Calculated properties

| Crystal | Space group | Case | Method | Remark | Calculated energy gap [eV] | measured |
|---|---|---|---|---|---|---|
| RbK2Br3 | #1 | - | GGA-PBEsol | - | 4.2 | - |
| La2Ir | #164 | (10-10) facet, 10.9 Å film | r2SCAN+SOC | - | 0.0 | - |
| Ta2NbP3 | - | (10-10) film, about 10 Å thick ({11-20} on the underlying hexagonal axes) | HISS+SOC | - | 0.0 | - |
| Rb2MgMnF6 | #123 | - | HSE | not the ground state | 5.1 | - |
| MgGa2 | #194 | (0001) facet, 3.4 Å film | HISS | - | 0.0 | - |
| Pt2Ag3 | - | (110) film, about 9 Å thick ({210} on the underlying cubic axes), with Au for the outermost Ag | HSE | - | 0.0 | - |
| Pt4Ni4Ga | - | (100) film, about 8 Å thick (on the ordered crystal's own axes), with Co for the outermost Ni | HSE | - | 0.0 | - |
| Zr2V2CuAg3Ga8 | #42 | - | GGA-PBEsol | - | 0.0 | - |
| SrInP | #129 | (100) facet, 4.3 Å film | GGA-PBEsol | - | 0.2 | - |
| Pd2Au6Al | C2/m | (110) surface, 11.6 Å film | HSE12s | - | 0.0 | - |
| Ti5In6 | #71 | - | OFR2 | - | 0.0 | - |
| LaPdZn | #62 | - | GGA-PBEsol | - | 0.0 | - |
| HfB | Cmcm | (001) surface, 11.2 Å film | optB86b-vdW | - | 0.0 | bulk HfB (phase not stated): band gap = 0 eV (a metal, no gap) |
| Ti5Ru4Zn | P4/mmm | - | GGA-PBEsol | - | 0.0 | - |
| MgHfAs2 | #160 | (11-20) facet, 5.7 Å film | BEEF-vdW | - | 0.0 | - |
| TaCoTe2 | #14 | sheet, 2 layers | HSEsol | - | 0.0 | - |
| LiH3S2 | #12 | - | r2SCAN+D3(BJ) | - | 4.5 | - |
| CsAsH | C2/m | (010) surface, 14.1 Å film | HSE | - | 0.7 | - |
| Ga2SeS | P-3m1 | - | r2SCAN+D3(BJ) | - | 1.7 | - |
| Ni2Zn2Ge | - | (10-10) film, about 14 Å thick (on the ordered crystal's own axes), with Pd for the outermost Ni | r²SCAN | - | 0.0 | - |
| PbTe3 | #123 | - | SG4 | - | 0.0 | - |
| Zr5Ti4Ir4 | #87 | (110) facet, 22.4 Å film | HSE | - | 0.0 | - |
| SrScCuTe3 | #11 | (010) facet, 6.3 Å film | GGA-PBEsol | - | 0.4 | - |
| HfTiN2 | #166 | - | HSE | - | 0.0 | - |
| MnP-type PtSi | - | - | HSE | - | 0.0 | band gap = 0 eV (B31, a metal, no gap) |
| HfTe | #187 | - | HSE | - | 0.0 | - |
| MgLa2PtO6 | #14 | (010) facet, 8.5 Å film | r²SCAN | - | 0.7 | - |
| Mg4ZnSTe2Se2 | P1 | - | SCAN0 | - | 4.0 | - |
| Ag3AuS2 | #72 | (010) facet, 12.7 Å film | HSE12+SOC | - | 2.4 | - |
| La4PtSeS2 | #74 | - | r²SCAN | - | 0.0 | - |
| NbMo2Se6 | #8 | - | HSEsol | - | 0.0 | - |
| SrYCuS3 | P21/m | (010) surface, 5.8 Å film | r2SCAN+D3(BJ) | - | 1.4 | - |